First-principles data

- tetragonal CaCoMnGe2 [No. 119]: PBEsol+SOC density of states within about 0.2 eV of the Fermi level 0.531 states/eV per atom, largest spin moment on one atom 2.695 μB, largest orbital moment on one atom, in size 0.040 μB
- triclinic NaCuHgSnSSe3 [No. 1]: DFT-HSE06 hole mass (harmonic mean over directions) 0.391 m_e, energy of mixing from Na2HgSnSSe3 and Cu2HgSnSSe3 in the Cm structure 14.32 meV/atom
- Cs2HgSiSe4 [I-42m]: PET-OMat-S (machine-learned potential) shear modulus (Hill average) 4.20 GPa, Young's modulus (Hill average) 11.66 GPa, elastic constant C11 28.24 GPa, elastic constant C12 11.03 GPa, elastic constant C13 3.93 GPa, elastic constant C33 67.55 GPa
- tetragonal CaWO4 [No. 88], uniaxial [001] strain of +1.5%: SevenNet-l3i5 (machine-learned potential) lowest optical phonon at the zone centre (negative if imaginary) 67.00 cm⁻¹
- SnGe8C [R3m]: DFT-PBEsol (remark: without LO-TO splitting) highest zone-center phonon 608 cm⁻¹
- orthorhombic Nb3CuAu2Zn6 [No. 65]: DFT-HSE06 formation energy -0.16 eV per atom
- antiperovskite La3AlC: r2SCAN-L density of states within about 0.2 eV of the Fermi level 0.689 states/eV per atom
- trigonal La3LuO6 [No. 156], uniaxial [0001] strain of +3.6%: WC calculated smallest direct gap 3.836 eV
- orthorhombic TaTiZn4 [No. 47]: SevenNet-l3i5 (machine-learned potential) formation energy -0.14 eV per atom
- orthorhombic ZrTi2Pd3Zn6 [No. 44]: DFT-PBEsol (remark: without LO-TO splitting) highest zone-center phonon 263 cm⁻¹
- hexagonal CdZn2S3 [No. 186]: DFT-PBEsol (remark: doubtful) lattice thermal conductivity along the c axis at 300 K 8.632 W/(m K)
- rhombohedral Ga6Si5 [No. 167]: DFT-r2SCAN density 4.467 g/cm³, mean distance to the nearest neighbour 2.442 Å, lattice constant a 11.27 Å, lattice constant c 11.33 Å, mean distance from the Ga site to its 5 nearest neighbours 2.556 Å
- trigonal BaZnO2 [No. 152], uniaxial [0001] strain of -3.6%: DFT-HSE06 calculated smallest direct gap 4.106 eV
- trigonal CaTa2O6 [No. 162]: PET-OMAD-S (machine-learned potential) shear modulus (Hill average) 51.88 GPa, Young's modulus (Hill average) 134.3 GPa, elastic constant C11 261.1 GPa, elastic constant C12 133.9 GPa, elastic constant C13 57.86 GPa, elastic constant C33 105.1 GPa
- Sn2O3 [C2/m]: rVV10 (remark: without LO-TO splitting) highest zone-center phonon 612 cm⁻¹
- tetragonal AlGa2PSb2 [No. 119]: DFT (LDA) calculated band gap 0.42 eV
- BaPtAl2 [R-3m]: AM05 formation energy -0.66 eV per atom
- tetragonal perovskite BaPbO3, +2% (100) biaxial strain: PBE0 (remark: doubtful) calculated smallest direct gap 1.128 eV
- orthorhombic Ba3GeS3O2 [No. 35]: DFT-HSE06 (remark: doubtful) hole mass (harmonic mean over directions) 0.699 m_e
- tetragonal Rh2PdAl3 [No. 123]: DFT-PBEsol (remark: without LO-TO splitting) highest zone-center phonon 376 cm⁻¹
- 1T-PdSe2, +2% uniaxial deformation along [0001], cell otherwise fixed: DFT-PBEsol calculated band gap 0.00 eV; vs measured: unstrained PdSe2 (distorted pyrite-type orthorhombic, Pbca): band gap 0.4 eV
- rhombohedral LaPtCu2 [No. 160], in the LaNiCu2 lattice: DFT-PBEsol density of states within about 0.2 eV of the Fermi level 0.435 states/eV per atom, mean Fermi velocity 4.507 10⁵ m/s
- triclinic ZnInGaSe2STe [No. 1]: DFT-PBEsol lowest optical phonon at the zone centre (negative if imaginary) 62.88 cm⁻¹
- orthorhombic MgZn4SeTe4 [No. 44]: DFT (LDA) hole mass (harmonic mean over directions) 0.227 m_e